- Ti<sub>4</sub>PdPt (space group #123): DFT-r2SCAN L* value 83, colour parameter a* -1, CIELAB b* 5, C* 5
- CoTh<sub>2</sub>Br<sub>2</sub> (space group #12): r²SCAN+rVV10 L* value 64, colour parameter a* -1, CIELAB b* 0.00, C* 1